We ran r2SCAN on tetragonal TiH<sub>2</sub> (+1.6% biaxial strain in the (001) plane, other dimensions held) and found that its softest optical mode frequency at q = 0 (negative if unstable) is 1024 cm^-1.

We ran Tersoff (force field) on ordered Ge<sub>0.1</sub>Si<sub>0.9</sub> (Cm, no. 8) and found that its softest optical mode frequency at q = 0 (negative if unstable) is 145.3 cm^-1.

We ran PBE on LaLuO<sub>3</sub> (P3m1, no. 156) (+1.2% biaxial strain in the (0001) plane) and found that its softest optical mode frequency at q = 0 (negative if unstable) is 93.38 cm^-1.

We ran PET-OMat-S (machine-learned potential) on Hf3VO8 (Amm2) and found that its softest optical mode frequency at q = 0 (negative if unstable) is -78.93 cm^-1.

We ran EAM (force field) on Pt3Ag5 (Pm) and found that its softest optical mode frequency at q = 0 (negative if unstable) is 58.51 cm^-1.

We ran r2SCAN+D3(BJ)-ATM on K<sub>2</sub>S<sub>3</sub> (Cmc2<sub>1</sub>, no. 36) (+3% biaxial strain in the (001) plane) and found that its softest optical mode frequency at q = 0 (negative if unstable) is 63.65 cm^-1, its mean clamped-ion dielectric constant is 3.703 and its n<sub>∞</sub> (orientational average) is 1.924.

We ran vdW-DF-cx on ordered In<sub>0.5</sub>Ga<sub>0.5</sub>Se (P4/mmm, no. 123) and found that its softest optical mode frequency at q = 0 (negative if unstable) is 50.18 cm^-1.

When CaZnO2 (R-3m) is calculated with rigid-ion Morse (force field), the softest optical mode frequency at q = 0 (negative if unstable) is 96.68 cm^-1.

We ran SevenNet-0 (machine-learned potential) on KCaLuH6 (P-6m2) and found that its softest optical mode frequency at q = 0 (negative if unstable) is -679.9 cm^-1.

When C3Si (P-4m2) (+2% biaxial strain in the (001) plane, other dimensions held) is calculated with PBEsol, the softest optical mode frequency at q = 0 (negative if unstable) is 468.3 cm^-1 and the mean clamped-ion dielectric constant is 7.220.

When tetragonal perovskite BaTiO<sub>3</sub> (+1.5% biaxial strain in the (001) plane, other dimensions held) is calculated with rigid-ion Morse (force field) (remark: doubtful), the softest optical mode frequency at q = 0 (negative if unstable) is 182.5 cm^-1.

We ran PBEsol on Al5P2As3 (R3m) and found that its softest optical mode frequency at q = 0 (negative if unstable) is 53.40 cm^-1.

When Li<sub>3</sub>NO<sub>4</sub> (Pnma, no. 62) is calculated with MACE-MPA-0+D3(BJ) (machine-learned potential), the softest optical mode frequency at q = 0 (negative if unstable) is 93.50 cm^-1.

When trigonal Te (P3<sub>1</sub>21, no. 152) is calculated with PET-OMAD-S (machine-learned potential), the softest optical mode frequency at q = 0 (negative if unstable) is 78.45 cm^-1.

When 3R-MoSSe (R3m, no. 160) (-2% biaxial strain in the (0001) plane) is calculated with GFN1-xTB (tight binding) (remark: doubtful: it relaxed to a cell whose proportions differ from the given one's by over 8%), the softest optical mode frequency at q = 0 (negative if unstable) is 172.9 cm^-1.

When Rb<sub>4</sub>GaVF<sub>12</sub> (P-3m1, no. 164) (-3% uniaxial strain along [0001]) is calculated with PBEsol, the softest optical mode frequency at q = 0 (negative if unstable) is 41.50 cm^-1.